Simulation summary

compound & system & method & remark & transition level (+/−) below E$_c$ [eV] & energy separation E$_C$ − E$_T$ for the +1/-1 transition, each charge state having made any downhill hop [eV] \\
\hline
an O vacancy holding one H in amorphous InGaZnO4 (cooled at 270 K/ps) & mean over 3 sites with 2 In + 1 Ga + 1 Zn around the site & HSE06 hybrid DFT & a learned potential made the glass; not checked against measurements; the RPA puts such levels lower in energy; leaves out sites that trap nothing; some of its traps are shallow in r2SCAN, and may ionise in a larger cell & -0.73 & -0.79 \\